Calculated properties

We ran DSH on C$_{10}$H$_6$Te$_2$ (No. 2) and found that its calculated band gap is 3.70 eV. When Ga$_4$Pb$_4$GeS$_{12}$ (No. 114) (+3.6% equibiaxial strain in (001), other strain components zero) is calculated with DD-PBE0, the calculated band gap is 3.45 eV. In experiments on unstrained Ga4Pb4GeS12 (tetragonal, P-421c), the band gap is 2.35 eV (approximate). We ran DFT-PBEsol on anatase titanium(IV) oxide (No. 141) (-1.5% uniaxial deformation along [100]) and found that its calculated band gap is 2.17 eV. In experiments on unstrained TiO2 (anatase, I41/amd), the band gap is 3.2 eV. We ran rVV10 on Fe$_2$P$_2$N$_3$Br$_3$ (No. 1) (remark: doubtful: the gap is so narrow that the bands may be crossed or inverted) and found that its calculated band gap is 0.14 eV. We ran DFT-PBEsol on Be$_2$KF$_5$ (No. 5) (+1% axial strain along [001] at fixed cross-section) and found that its calculated band gap is 7.28 eV. When ZrTiS$_2$Se$_2$ (No. 12) (in the HfZrS$_2$Se$_2$ lattice) is calculated with BEEF-vdW, the calculated band gap is 0.20 eV. We ran r²SCAN+D3(BJ) on In$_3$BN$_2$P$_2$ (No. 156) (at a pressure of 1.5 GPa) and found that its calculated band gap is 0.00 eV. We ran DFT (LDA) on Al$_3$Cu$_8$CoTi$_4$ (No. 123) (at a pressure of 16 GPa) and found that its calculated band gap is 0.00 eV. We ran r²SCAN+SOC on TiZrRb$_4$Sb$_4$ (No. 23) and found that its calculated band gap is 0.46 eV. We ran DFT-HSE06 on SbTeSe$_3$ (No. 11) (at a pressure of 4.5 GPa) and found that its calculated band gap is 0.00 eV. When Pb$_4$SnS$_2$Te$_3$ (No. 107) (+1.6% equibiaxial strain in (001)) is calculated with DFT-PBEsol (remark: doubtful: the gap is so narrow that the bands may be crossed or inverted), the calculated band gap is 0.08 eV. When UH2O4 (Cmce) (+3% biaxial strain in the (100) plane) is calculated with DFT-HSE06, the calculated band gap is 4.04 eV. When AlAgNiTa (No. 216) is calculated with vdW-DF3-opt1, the calculated band gap is 0.00 eV. We ran DFT-PBEsol on Ag$_2$SrGeS$_2$Se$_2$ (No. 18) (remark: doubtful: the gap is so narrow that the bands may be crossed or inverted) and found that its calculated band gap is 0.09 eV. When Al$_4$RhNi (No. 65) is calculated with DFT-PBEsol, the calculated band gap is 0.00 eV. We ran PBEsol+DMFT on Cu$_3$Ag$_2$Rh (No. 156) and found that its calculated band gap is 0.00 eV.